| crystal | symmetry | case | functional | remark | result |
|---|---|---|---|---|---|
| ordered Si2.5Ge0.5N4 | No. 9 | +6.75% shear strain between [001] and [010] | DFT-PBEsol | - | total energy per atom referenced to zero strain 17.88 meV per atom; τ 7.749 GPa |
| beta-yttrium disilicate | No. 12 | +1.5% biaxial strain in the (100) plane, other dimensions held | DFT-PBEsol | - | total energy per atom referenced to zero strain 4.853 meV per atom; half-trace of the in-plane stress tensor (compression negative) 4.283 GPa |
| TiPtSe2Te2 | - | two-dimensional structure, +4% uniaxial strain along a shortest lattice vector | DFT-r2SCAN | - | total energy per atom referenced to zero strain 10.78 meV per atom; 2D uniaxial stress σ (positive in tension) 2.328 N/m |
| bismuth tantalate | No. 141 | -3% uniaxial strain along [001], other dimensions held | DFT-PBEsol | - | total energy per atom referenced to zero strain 12.08 meV per atom; applied uniaxial stress (σ > 0 for tension) -8.176 GPa |
| Ag3Zn3CdSn | No. 25 | +1.6% biaxial strain in the (100) plane, other dimensions held | DFT-PBEsol | doubtful | total energy per atom referenced to zero strain 5.523 meV per atom |
| monoclinic LaTaO4 | P21/c | -0.75% uniaxial strain along [100] | PET-OMat-S (machine-learned potential) | - | total energy per atom referenced to zero strain 0.299 meV per atom; applied uniaxial stress (σ > 0 for tension) -0.981 GPa |
| ordered Sn0.5Ge0.5 | No. 8 | +0.5% biaxial strain in the (001) plane | GFN1-xTB (tight binding) | - | total energy per atom referenced to zero strain 0.697 meV per atom; half-trace of the in-plane stress tensor (compression negative) 1.070 GPa |
| anatase-type zirconia | - | +1% biaxial strain in the (001) plane | SevenNet-0 (machine-learned potential) | - | total energy per atom referenced to zero strain 2.033 meV per atom; half-trace of the in-plane stress tensor (compression negative) 2.171 GPa |
| HfZrSnSiO8 | Pmmm | +4.5% shear strain between [010] and [100] | DFT-PBEsol | - | total energy per atom referenced to zero strain 9.879 meV per atom; τ 6.160 GPa |
| Cd3ZnS2Se2 | R3m | +3% biaxial strain in the (11-20) plane | Stillinger-Weber (force field) | - | total energy per atom referenced to zero strain 16.65 meV per atom; half-trace of the in-plane stress tensor (compression negative) 3.428 GPa |
| HfZr2TiSi4 | Pm | -3% biaxial strain in the (001) plane, other dimensions held | DFT-r2SCAN | - | total energy per atom referenced to zero strain 38.08 meV per atom; half-trace of the in-plane stress tensor (compression negative) -12.90 GPa |
| La4Zr3O12 | No. 148 | -1.6% biaxial strain in the (10-10) plane | PET-MAD-S 1.6 (machine-learned potential) | - | total energy per atom referenced to zero strain 5.238 meV per atom; half-trace of the in-plane stress tensor (compression negative) -3.923 GPa |
| Sn3S5Se | No. 156 | -1.5% biaxial strain in the (0001) plane | PBE+D3(BJ) | - | total energy per atom referenced to zero strain 4.857 meV per atom; half-trace of the in-plane stress tensor (compression negative) -2.267 GPa |
| TiCoSi | P-62m | -3% uniaxial strain along [1-100], other dimensions held | MACE-MPA-0 (machine-learned potential) | - | total energy per atom referenced to zero strain 11.30 meV per atom; applied uniaxial stress (σ > 0 for tension) -9.704 GPa |
| NaAgSe | No. 129 | +0.75% biaxial strain in the (001) plane | DFT (LDA) | - | total energy per atom referenced to zero strain 0.424 meV per atom; half-trace of the in-plane stress tensor (compression negative) 0.522 GPa |
| hexagonal La2O3 | P-3m1 | +1.5% uniaxial strain along [1-100] | DFT (LDA) | - | total energy per atom referenced to zero strain 1.119 meV per atom; applied uniaxial stress (σ > 0 for tension) 1.505 GPa |
| ordered Sr0.5Ca0.5TiO3 | No. 121 | -4.5% biaxial strain in the (001) plane, other dimensions held | rigid-ion Morse (force field) | - | total energy per atom referenced to zero strain 64.19 meV per atom; half-trace of the in-plane stress tensor (compression negative) -22.00 GPa |
| IrO2 | P42/mnm | +2% uniaxial strain along [001], other dimensions held | PET-OMAD-S (machine-learned potential) | - | total energy per atom referenced to zero strain 8.155 meV per atom; applied uniaxial stress (σ > 0 for tension) 12.04 GPa |
| Sr2TiSnO6 | No. 87 | +0.75% uniaxial strain along [001] | PET-MAD-S 1.6 (machine-learned potential) | - | total energy per atom referenced to zero strain 0.530 meV per atom; applied uniaxial stress (σ > 0 for tension) 1.812 GPa |
| ordered CuInS1.5Se0.5 | No. 5 | -1.5% biaxial strain in the (001) plane | PBE+D3 | - | total energy per atom referenced to zero strain 3.086 meV per atom; half-trace of the in-plane stress tensor (compression negative) -1.400 GPa |
| IrCoSi2 | No. 4 | +2.4% uniaxial strain along [001], other dimensions held | DFT-PBE | - | total energy per atom referenced to zero strain 5.886 meV per atom; applied uniaxial stress (σ > 0 for tension) 6.198 GPa |
| fergusonite yttrium niobate | - | -1.6% uniaxial strain along [100] | DFT-PBEsol | - | total energy per atom referenced to zero strain 1.701 meV per atom; applied uniaxial stress (σ > 0 for tension) -2.821 GPa |
| ZnI2O6 | No. 4 | -1.5% biaxial strain in the (001) plane | DFT-r2SCAN | - | total energy per atom referenced to zero strain 1.671 meV per atom; half-trace of the in-plane stress tensor (compression negative) -0.944 GPa |
| CsReN2F2 | No. 15 | -2% uniaxial strain along [100] | DFT-PBEsol | - | total energy per atom referenced to zero strain 1.889 meV per atom; applied uniaxial stress (σ > 0 for tension) -1.377 GPa |
| InGaAl4N6 | No. 8 | +1.6% biaxial strain in the (100) plane | PET-OMAD-S+D3(BJ) (machine-learned potential) | - | total energy per atom referenced to zero strain 5.806 meV per atom; half-trace of the in-plane stress tensor (compression negative) 5.131 GPa |
| In2GeSiO7 | Cm | +3.6% biaxial strain in the (001) plane, other dimensions held | SevenNet-l3i5 (machine-learned potential) | - | total energy per atom referenced to zero strain 28.35 meV per atom; half-trace of the in-plane stress tensor (compression negative) 9.107 GPa |
| ordered NbW0.5Mo1.5 | No. 35 | -3% biaxial strain in the (001) plane, other dimensions held | SevenNet-l3i5 (machine-learned potential) | - | total energy per atom referenced to zero strain 52.23 meV per atom; half-trace of the in-plane stress tensor (compression negative) -18.17 GPa |
| ZrSnSe4 | - | sheet, -1.5% biaxial strain in its plane | revPBE | - | total energy per atom referenced to zero strain 4.302 meV per atom; mean in-plane 2D stress (positive = tensile) -1.093 N/m |
| ordered Sn0.1Ge0.7Si0.2 | No. 160 | +2.25% biaxial strain in the (0001) plane, other dimensions held | PET-OMat-S (machine-learned potential) | - | total energy per atom referenced to zero strain 10.48 meV per atom; half-trace of the in-plane stress tensor (compression negative) 2.905 GPa |
| Na2HfMoO6 | No. 146 | +1% uniaxial strain along [1-100] | DFT-PBEsol | - | total energy per atom referenced to zero strain 0.623 meV per atom; applied uniaxial stress (σ > 0 for tension) 1.914 GPa |
| Ba3SrSn4O12 | Pmm2 | -1.2% uniaxial strain along [100] | MACE-MPA-0 (machine-learned potential) | - | total energy per atom referenced to zero strain 1.358 meV per atom; applied uniaxial stress (σ > 0 for tension) -2.528 GPa |
| ordered InAs0.75P0.25 | No. 215 | +2.25% uniaxial strain along [001] | DFT-PBEsol | - | total energy per atom referenced to zero strain 2.003 meV per atom; applied uniaxial stress (σ > 0 for tension) 1.129 GPa |